Simulation summary

r2SCAN meta-GGA gives the (02-27) surface of Sr3Sc4O9 in R3 a surface energy σ of 1.19 J/m^2.
r2SCAN meta-GGA gives Be2CdCaF8(001) surface in I-4, No. 82 a surface energy σ of 0.54 J/m^2.
r²SCAN+rVV10 gives ordered In0.75Al0.25N(110) surface in I-42m, No. 121 a surface energy σ of 1.95 J/m^2.
r2SCAN meta-GGA gives the (221) surface of VW in Fd-3m a surface energy σ of 3.34 J/m^2.
r2SCAN meta-GGA gives Re4W3Ta2Ti(0001) surface in R-3m, No. 166 a surface energy σ of 3.57 J/m^2.
r2SCAN meta-GGA gives PdZnO2(203) surface in P4_2/mmc, No. 131 a surface energy σ of 1.34 J/m^2.
r2SCAN meta-GGA gives In2Sr6NF(112) surface in I4/mmm, No. 139 a surface energy σ of 0.65 J/m^2.
r²SCAN+rVV10 gives Mo2SiSe2S4(130) surface in Cmm2, No. 35 a surface energy σ of 0.96 J/m^2.
r2SCAN meta-GGA gives WSr3N4(120) surface in Pmn2_1, No. 31 a surface energy σ of 0.76 J/m^2.
RPBE predicts that Ga9Ir3Dy2(110) surface in Cmcm, No. 63 has a surface energy σ of 1.03 J/m^2.
r2SCAN meta-GGA predicts that Co2Sc(311) surface in Fd-3m, No. 227 has a surface energy σ of 2.11 J/m^2.
r2SCAN meta-GGA gives the (111) surface of CoCuBeSi in F-43m a surface energy σ of 1.42 J/m^2.
r2SCAN meta-GGA gives rock-salt InAs(110) surface a surface energy σ of 0.53 J/m^2. As measured, InAs (F-43m) has a surface energy of 0.43 J/m² (single crystal, (110) face, indentation).
r2SCAN meta-GGA gives Zn4AsS2Br(102) surface in I-4, No. 82 a surface energy σ of 0.47 J/m^2.
r²SCAN+rVV10 predicts that In2S3(001) surface in I4_1/amd, No. 141 has a surface energy σ of 0.37 J/m^2.
r2SCAN meta-GGA gives NiB(001) surface in I4_1/amd, No. 141 (spin-restricted) a surface energy σ of 1.98 J/m^2.
r2SCAN meta-GGA gives Pt8Ge(411) surface in I4/mmm, No. 139 a surface energy σ of 1.67 J/m^2.
r2SCAN meta-GGA gives the (010) surface of Ag3PSe4 in Pmn21 a surface energy σ of 0.14 J/m^2.
r2SCAN meta-GGA gives IrPaSi(110) surface in F-43m, No. 216 (remark: perhaps lowered by a distortion) a surface energy σ of 1.35 J/m^2.
r2SCAN meta-GGA predicts that NbP(10-11) surface in P-6m2, No. 187 has a surface energy σ of 2.19 J/m^2.
r2SCAN meta-GGA predicts that Bi2Si2O7(001) surface in C2/m, No. 12 has a surface energy σ of 0.53 J/m^2.
DFT (PBEsol) gives Pt2RhMg2(110) surface in I4/mmm, No. 139 a surface energy σ of 1.66 J/m^2.
r2SCAN meta-GGA predicts that ordered Ta0.5Nb0.5(211) surface in P4_2/mmc, No. 131 has a surface energy σ of 2.53 J/m^2.
r2SCAN meta-GGA predicts that Be2LiBO4(110) surface in I-42m, No. 121 has a surface energy σ of 1.25 J/m^2.
r2SCAN meta-GGA predicts that Ti2CaO4(131) surface in Cmcm, No. 63 has a surface energy σ of 1.19 J/m^2.
r²SCAN+U+rVV10 predicts that Ga3CuO5(0001) surface in P-6m2, No. 187 has a surface energy σ of 1.45 J/m^2.
r2SCAN meta-GGA gives Mo3Ac2O12(11-2) surface in C2/c, No. 15 a surface energy σ of 0.55 J/m^2.
r2SCAN meta-GGA gives ScMg2SbO6(0001) surface in R-3, No. 148 (remark: may be polar) a surface energy σ of 2.92 J/m^2.
r2SCAN meta-GGA gives ordered Hf0.5Zr0.5N(10-10) surface in P6_3/mmc, No. 194 a surface energy σ of 2.19 J/m^2.
r²SCAN+rVV10 predicts that the (101) surface of CsReO4 in Pbcn (remark: perhaps lowered by a distortion) has a surface energy σ of 0.16 J/m^2.
r2SCAN meta-GGA predicts that AlSmO3(121) surface in Pnma, No. 62 has a surface energy σ of 1.63 J/m^2.
r²SCAN+rVV10 predicts that the (111) surface of SnGe4Si in P42/n has a surface energy σ of 0.97 J/m^2.